| crystal | case | theory | remark | result |
|---|---|---|---|---|
| a-In-Ga-O (cation ratio In:Ga = 1:2) | O atom (bonded to 3 In and 1 Ga at 1.84 to 2.53 Å), defect-free, quenched sample 4 | HSE06 on r2SCAN geometries | such values missed their lab check; a learned potential made the glass | quadrupole coupling C_Q of ¹⁷O -1.73 MHz |
| a-In-Zn-O (cation ratio In:Zn = 5:1) | O atom (bonded to 3 In; to 4 In without the defect; 3.98 Å from the defect) at interstitial H (charge -1; as a hydroxyl; nearest metals In at 2.6 Å, In at 2.7 Å, In at 2.7 Å, In at 3.0 Å and In at 3.1 Å) | HSE06 on r2SCAN geometries | such values missed their lab check; a learned potential made the glass; it may ionize in a larger cell; metals trap two of the electrons, and in HSE06 such forms are almost never as stable as charge +1; includes a lasting rearrangement of the glass | quadrupole coupling C_Q of ¹⁷O -3.05 MHz |
| a-In-Zn-O (cation ratio In:Zn = 1:3) | O atom (bonded to 1 In and 3 Zn; to 1 In and 2 Zn without the defect; 2.96 Å from the defect) at an O vacancy holding one H (charge +1; as H on metal; the missing O was bonded to 4 Zn; nearest metals Zn at 1.9 Å, Zn at 2.0 Å, Zn at 2.0 Å, Zn at 3.0 Å and Zn at 3.5 Å) | HSE06 on r2SCAN geometries | such values missed their lab check; a learned potential made the glass | quadrupole coupling C_Q of ¹⁷O 4.84 MHz |
| non-crystalline In–Ga–Zn oxide with [In]:[Ga]:[Zn] = 1:4:1 | O atom (bonded to 1 In, 2 Ga and 1 Zn at 1.87 to 2.18 Å), defect-free, quenched sample 7 | HSE06 on r2SCAN geometries | such values missed their lab check; a learned potential made the glass | quadrupole coupling C_Q of ¹⁷O -2.14 MHz |
| non-crystalline In–Ga–Zn oxide with [In]:[Ga]:[Zn] = 2:3:1 | O atom (bonded to 1 In, 1 Ga and 2 Zn at 1.97 to 2.28 Å), defect-free, quenched sample 6 | r2SCAN meta-GGA | such values missed their lab check; a learned potential made the glass | quadrupole coupling C_Q of ¹⁷O -2.93 MHz; field-gradient asymmetry η 0.72 |
| non-crystalline In–Ga–Zn oxide with [In]:[Ga]:[Zn] = 1:3:6 | O atom (bonded to 1 In and 2 Ga; to 1 In, 1 Ga and 1 Zn without the defect; 1.63 Å from the defect) at an O vacancy (charge +2; the missing O was bonded to 2 Ga and 1 Zn; nearest metals Ga at 1.8 Å, Zn at 1.9 Å, Ga at 2.7 Å, In at 3.1 Å and Zn at 3.1 Å) | LAK on r2SCAN geometries | such values missed their lab check; a learned potential made the glass | quadrupole coupling C_Q of ¹⁷O 5.04 MHz |
| a-Ga-Zn-O (cation ratio Ga:Zn = 5:1) | O atom (bonded to 2 Ga and 1 Zn; 3.25 Å from the defect) at interstitial H (charge -1; as a hydroxyl; nearest metals Ga at 2.3 Å, Ga at 2.4 Å, Ga at 2.4 Å, Zn at 2.7 Å and Ga at 3.1 Å) | HSE06 on r2SCAN geometries | such values missed their lab check; a learned potential made the glass; metals trap two of the electrons; includes a lasting rearrangement of the glass | quadrupole coupling C_Q of ¹⁷O 5.63 MHz |
| amorphous InGaZnO4 (cooled at 270 K/ps) | O atom (bonded to 2 Ga and 1 Zn; 2.90 Å from the defect) at an O vacancy with one H 2.1 Å away (charge -1; as H on metal; the missing O was bonded to 1 Ga and 3 Zn; the metals nearest to the vacant site are Ga at 1.7 Å, Zn at 1.8 Å, Zn at 2.0 Å, Zn at 2.6 Å and Zn at 2.7 Å) | LAK on r2SCAN geometries | such values missed their lab check; a learned potential made the glass; it may ionize in a larger cell; metals trap two of the electrons, and in HSE06 such forms are almost never as stable as charge +1; includes a lasting rearrangement of the glass | quadrupole coupling C_Q of ¹⁷O 4.47 MHz |
| non-crystalline In–Ga–Zn oxide with [In]:[Ga]:[Zn] = 3:1:1 | O atom (bonded to 3 In; 3.10 Å from the defect) at an O vacancy (charge +2; the missing O was bonded to 2 In and 2 Zn; nearest metals Zn at 2.2 Å, In at 2.5 Å, Zn at 2.6 Å, In at 2.7 Å and Zn at 3.6 Å) | HSE06 on r2SCAN geometries | such values missed their lab check; a learned potential made the glass | quadrupole coupling C_Q of ¹⁷O 5.76 MHz |
| a-Ga-Zn-O (cation ratio Ga:Zn = 1:5) | O atom (bonded to 2 Ga and 1 Zn; 3.24 Å from the defect) at an O vacancy (charge +2; the missing O was bonded to 4 Zn; nearest metals Zn at 1.6 Å, Zn at 1.9 Å, Zn at 2.2 Å, Zn at 2.5 Å and Zn at 3.1 Å) | HSE06 on r2SCAN geometries | such values missed their lab check; a learned potential made the glass; includes a lasting rearrangement of the glass; the sign means little, as η is near 1 | quadrupole coupling C_Q of ¹⁷O 3.45 MHz |
| non-crystalline In–Ga–Zn oxide with [In]:[Ga]:[Zn] = 2:1:3 | O atom (bonded to 3 In and 1 Zn; 2.83 Å from the defect) at an O vacancy (charge +2; the missing O was bonded to 1 In and 3 Zn; nearest metals Zn at 1.9 Å, Zn at 2.1 Å, In at 2.5 Å, Zn at 2.6 Å and Zn at 3.1 Å) | r2SCAN meta-GGA | such values missed their lab check; a learned potential made the glass | quadrupole coupling C_Q of ¹⁷O 1.75 MHz; field-gradient asymmetry η 0.38 |
| non-crystalline In–Ga–Zn oxide with [In]:[Ga]:[Zn] = 1:1:2 | O atom (bonded to 1 In, 1 Ga and 1 Zn at 1.85 to 2.26 Å), defect-free, quenched sample 7 | r2SCAN meta-GGA | such values missed their lab check; a learned potential made the glass | quadrupole coupling C_Q of ¹⁷O 4.51 MHz; field-gradient asymmetry η 0.09 |
| a-In-Ga-O (cation ratio In:Ga = 1:5) | O atom (bonded to 3 Ga; 3.58 Å from the defect) at an O vacancy (charge 0; the missing O was bonded to 3 Ga; nearest metals Ga at 1.5 Å, Ga at 1.8 Å, Ga at 2.4 Å, Ga at 2.9 Å and In at 3.6 Å) | LAK on r2SCAN geometries | such values missed their lab check; a learned potential made the glass | quadrupole coupling C_Q of ¹⁷O 4.46 MHz |
| a-In-Zn-O (cation ratio In:Zn = 1:1) | O atom (bonded to 3 In and 1 Zn; 2.99 Å from the defect) at an O vacancy holding two H (charge 0; as two H on metals; the missing O was bonded to 3 In and 1 Zn; nearest metals Zn at 1.9 Å, In at 2.1 Å, In at 2.2 Å, In at 2.8 Å and In at 3.0 Å) | HSE06 on r2SCAN geometries | such values missed their lab check; a learned potential made the glass | quadrupole coupling C_Q of ¹⁷O -1.64 MHz |
| amorphous Ga-Zn oxide (Ga:Zn = 2:1) | O atom (bonded to 3 Ga; 2.87 Å from the defect) at an O vacancy holding one H (charge +1; as H on metal; the missing O was bonded to 3 Ga; nearest metals Ga at 1.8 Å, Ga at 1.9 Å, Ga at 2.8 Å, Ga at 3.5 Å and Ga at 3.7 Å) | HSE06 on r2SCAN geometries | such values missed their lab check; a learned potential made the glass; includes a lasting rearrangement of the glass | quadrupole coupling C_Q of ¹⁷O 6.91 MHz |
| non-crystalline In–Ga–Zn oxide with [In]:[Ga]:[Zn] = 1:2:1 | O atom (bonded to 1 In, 2 Ga and 1 Zn; 3.60 Å from the defect) at an O vacancy (charge 0; the missing O was bonded to 1 In and 2 Zn; nearest metals Zn at 1.6 Å, In at 1.6 Å, Zn at 1.9 Å, Ga at 3.4 Å and Ga at 3.6 Å) | r2SCAN meta-GGA | such values missed their lab check; a learned potential made the glass; the sign means little, as η is near 1 | quadrupole coupling C_Q of ¹⁷O -2.56 MHz; field-gradient asymmetry η 0.91 |